With PBEsol, we obtain for Mg<sub>2</sub>Zr<sub>3</sub>Cu [P4/mmm] (remark: without LO-TO splitting) a maximum zone-center phonon frequency (no LO-TO splitting) of 250 cm-1.

Calculations on CuGa<sub>3</sub>Sb<sub>2</sub>Te<sub>2</sub> [P-4m2] with PET-MAD-S 1.6 (machine-learned potential) yield a ΔE<sub>f</sub> of -0.29 eV per atom.

With r²SCAN, we obtain for Mg<sub>2</sub>SeTe [R-3m] an atomic volume of 23.4 Å³ per atom.

Calculations on MnFeSi8 [Cmmm] with r²SCAN yield a near-Fermi-level density of states (DOS, window half-width ≈ 0.4 eV) of 0.330 states/eV per atom, a near-E<sub>F</sub> spin polarization of -12.77 %, a highest zone-center phonon frequency of the computed cell of 442.0 cm-1, a highest spin moment of any atom of 1.393 Bohr magnetons and an E<sub>mix</sub> (ref. FeSi<sub>4</sub> and MnSi<sub>4</sub>, both I4/mmm) of 2.563 meV atom⁻¹.

Calculations on Cd4Zn2SeS3Te2 [C2] (-4.5% biaxial strain in the (001) plane) with Stillinger-Weber (force field) yield an energy difference ΔE with respect to the unstrained lattice of 30.97 meV atom⁻¹ and an average in-plane normal stress (+ tensile, − compressive) of -4.500 GPa.

With r²SCAN, we obtain for InAl<sub>4</sub>PAs<sub>4</sub> [R3m] (uniaxial ε_[0001] = +1.5%, ε<sub>⊥</sub> = 0) an avg. NN distance r<sub>NN</sub> of 2.465 angstrom, a min. P–1NN distance of 2.399 angstrom and a longest P bond length in the first coordination shell of 2.450 angstrom.

With HSE06, we obtain for C49 HfSi2 [Cmcm] (at 16 GPa) a lowest Γ-point phonon frequency excluding acoustic modes (imaginary reported as negative) of 137.4 cm-1.

Calculations on Ga<sub>4</sub>N<sub>3</sub>As [P3m1] (under biaxial strain of -1.5% in the (10-10) plane) with r²SCAN yield a bulk resistivity at room temperature of 30.8 μΩ·cm.

Calculations on CaRuO<sub>4</sub> [I4<sub>1</sub>/a] (under biaxial strain of -1% in the (001) plane) with optB88-vdW yield a highest spin moment of any atom of 0.968 Bohr magnetons.

Calculations on CaSi<sub>2</sub>Al<sub>2</sub> [P4/nmm] (same cell size and shape as CaGa<sub>2</sub>Al<sub>2</sub>) with r²SCAN yield an avg. NN distance r<sub>NN</sub> of 2.707 angstrom and an avg. 1NN shell distance (Si site) of 2.568 angstrom.

Calculations on Y<sub>2</sub>O<sub>2</sub>BrI [P4mm] (sheared by +2.25% between the [110] and [001] axes) with r²SCAN+D3(BJ) (remark: without LO-TO splitting) yield a maximum zone-center phonon frequency (no LO-TO splitting) of 531 cm-1.

Calculations on AgNiSb<sub>2</sub> [P-3m1] with PBEsol (remark: without LO-TO splitting) yield a maximum zone-center phonon frequency (no LO-TO splitting) of 197 cm-1.